{"formula": "clean Mo(110) surface", "case": "Mo(CO)6 adsorbed on a full inhibitor layer of pivalic acid (bound by tBuCOOH → C5H9O* + O* + ½ H2; 2.6 per nm²), surface cell area 1.54 nm², p = 10 Pa", "xc": "transition-state theory on optB88-vdW//r2SCAN+rVV10", "remark": "not checked against measurements; with estimated vibrations", "log10 of the fractional coverage of physisorbed or chemisorbed intact molecules in equilibrium with the gas at 250 °C, not counting reactions": -8.2}
{"formula": "amorphous In-Ga-Zn oxide (In:Ga:Zn = 1:2:1)", "case": "Ga atom (bonded to 4 O; 2.28 Å from the defect) at interstitial H (charge -1; as a hydroxyl; nearest metals Ga at 2.3 Å, In at 2.5 Å, Ga at 2.6 Å, In at 2.8 Å and Ga at 2.9 Å)", "xc": "DFT-r2SCAN", "remark": "not checked against measurements; a learned potential made the glass; it may ionize in a larger cell; metals trap two of the electrons, and in HSE06 such forms are almost never as stable as charge +1; includes a lasting rearrangement of the glass; without the cell's charged background, about 0.2 eV higher per unit of positive charge; with the core hole its sign may differ", "initial-state Ga 1s core-level binding energy shift relative to the Ga average in the defect-free film [eV]": 0.19, "Ga 1s BE shift (initial state only, same atom, defective minus pristine) [eV]": -0.03}
{"formula": "Σ31 (7-32)[11-2] symmetric tilt grain boundary in fcc Cu", "xc": "LAK + Landauer transport", "remark": "the same calculation in r2SCAN missed its lab check; a lower structure may exist", "areal resistance [fΩ m²]": 0.0968, "average electron reflection coefficient [%]": 9.91, "ballistic Landauer conductance per unit area [×10¹⁵ S/m²]": 1.023}
{"formula": "amorphous InGaZnO4 (cooled at 270 K/ps)", "case": "O atom (bonded to 1 In, 1 Ga and 1 Zn at 1.84 to 2.02 Å), defect-free, quenched sample 7", "xc": "HSE06 on r2SCAN geometries", "remark": "such values missed their lab check; a learned potential made the glass", "¹⁷O quadrupole coupling constant (C_Q) [MHz]": 5.23}
{"formula": "HZO", "sg": "#7", "case": "vacancy-vacancy pair (VO–VO), polar orthorhombic phase, Hf and Zr in alternate (001) planes, charge +1, spin 1/2, on the O site with 1 Hf and 2 Zr at a mean 2.11 Å and the O site with 2 Hf and 2 Zr at a mean 2.19 Å, about C1 symmetry, nucleus: Zr with 6 O at 2.10 to 2.21 Å, with the most spin", "xc": "PBEsol on HSE06 geometries", "⁹¹Zr quadrupole coupling constant CQ [MHz]": -57.2, "spin density integrated over the atom's Voronoi cell [electrons]": 0.237}
{"formula": "the gas-phase dissociation ZrF2Cl → ZrFCl + F", "xc": "B2GP-PLYP-D3(BJ)//ωB97X-D3(BJ)", "remark": "not checked against measurements", "energy required to break the bond at T = 0 K [eV]": 6.90}
{"formula": "surface reaction SiCH3* → CH3* + Si* on the Si-terminated CoSi2(111) surface", "xc": "harmonic transition-state theory on optB88-vdW//rev-vdW-DF2", "remark": "the same calculation in rev-vdW-DF2 missed its lab check on barriers", "log10(k1/s⁻¹), forward step, T = 200 °C": -2.4, "log10(k1/s⁻¹), forward step, T = 300 °C": 0.2, "log10(k1/s⁻¹), forward step, T = 400 °C": 2.1, "log10 of the reverse rate constant in s⁻¹ at 300 °C, per site at unit coverages": 3.1}
{"formula": "amorphous In-Zn oxide (In:Zn = 5:1)", "case": "hydroxyl's H at interstitial H (charge +1)", "xc": "LAK on r2SCAN geometries", "remark": "such values missed their lab check, which had only other elements; a learned potential made the glass", "mean magnitude of the ²H quadrupolar coupling constant C_Q over 8 sites [MHz]": 0.224, "lower end of the range of ²H C_Q magnitudes at 8 sites [MHz]": 0.172, "max. absolute ²H QCC (C_Q, 8 sites) [MHz]": 0.309, "1σ dispersion in the magnitude of C_Q (e²qQ/h) for ²H over 8 sites [MHz]": 0.046}